DFT-LDA gives MgPb4Te4Se (C2/m) a mean electron mass of 0.16 m_e. vdW-DF-cx predicts that CuScCl4 (I-4, no. 82) has a mean electron mass of 2.54 m_e. mBEEF gives Li2SrO2 (P-3m1, no. 164) a mean electron mass of 0.77 m_e. r2SCAN meta-GGA gives Zn3Ga3Sb2AsS3 (Cm, no. 8) a mean electron mass of 0.15 m_e. rev-vdW-DF2 predicts that Pb2CdS2Se (P3m1, no. 156) has a mean electron mass of 0.16 m_e. DFT-LDA predicts that Pb2AlNbO6 (Pmm2, no. 25) (remark: doubtful) has a mean electron mass of 0.78 m_e. AK13 gives SrAlGaGe2O8 (P3, no. 143) a mean electron mass of 0.64 m_e. r2SCAN meta-GGA predicts that aluminum arsenate (F-43m, no. 216) has a mean electron mass of 0.52 m_e. DFT-LDA gives Ba4SiGeS4Se4 (Pm, no. 6) a mean electron mass of 0.52 m_e. PBEsol+D3(BJ) predicts that Zn3InAlS6 (R3, no. 146) has a mean electron mass of 0.21 m_e. r2SCAN meta-GGA gives double perovskite La2FeCoO6 (R-3, no. 148) a mean electron mass of 1.04 m_e. r2SCAN+D3(BJ)-ATM predicts that KHfF5 (Immm, no. 71) (remark: doubtful) has a mean electron mass of 2.54 m_e. r2SCAN meta-GGA gives Ca3SeO6 (R-3) (remark: doubtful) a mean electron mass of 0.70 m_e. r2SCAN meta-GGA predicts that YGa4AlP6 (P3m1) (remark: doubtful) has a mean electron mass of 1.05 m_e. r2SCAN+D3(BJ) gives Ga2TeSe (P-6m2) a mean electron mass of 0.13 m_e. DFT (PBEsol) gives CdPbSSe (R3m) a mean electron mass of 0.60 m_e. HSE06 hybrid DFT predicts that AgCuIn2SeS3 (P1) has a mean electron mass of 0.14 m_e. r2SCAN meta-GGA gives SrCaYAgSe4 (P2/m, no. 10) a mean electron mass of 0.45 m_e. DFT (PBEsol) predicts that B2NP (P-4m2, no. 115) (remark: doubtful) has a mean electron mass of 0.31 m_e. HSE06 hybrid DFT predicts that ZnHfO3 (R3c, no. 161) has a mean electron mass of 0.40 m_e. mTASK predicts that HgAlSeBr (Cm, no. 8) (remark: doubtful) has a mean electron mass of 0.38 m_e. DFT-LDA gives MgHg3S4 (P-43m, no. 215) a mean electron mass of 0.07 m_e. HSE06 hybrid DFT predicts that cesium calcium iodide (Cmcm, no. 63) has a mean electron mass of 0.61 m_e. r2SCAN meta-GGA gives SrCaI2Br2 (P-1, no. 2) a mean electron mass of 1.30 m_e. r2SCAN meta-GGA gives In2AlGaSe4 (C2, no. 5) a mean electron mass of 0.30 m_e. DFT-LDA gives Na2TlPSe4 (I-42m, no. 121) a mean electron mass of 0.70 m_e. DFT-LDA gives B2Al4P3As3 (P3m1) (remark: doubtful) a mean electron mass of 0.34 m_e. r2SCAN meta-GGA predicts that Hg2Be2SSe3 (P3m1, no. 156) has a mean electron mass of 0.09 m_e. TM predicts that ZrPtGe (F-43m, no. 216) has a mean electron mass of 1.05 m_e. LAK predicts that GaAl2P2Sb (Imm2, no. 44) has a mean electron mass of 0.22 m_e. PBEsol+D3(BJ) gives Mg5S3Te2 (Imm2, no. 44) a mean electron mass of 0.21 m_e. DFT (PBEsol) gives Sr2LuPO6 (Fm-3m, no. 225) a mean electron mass of 0.58 m_e.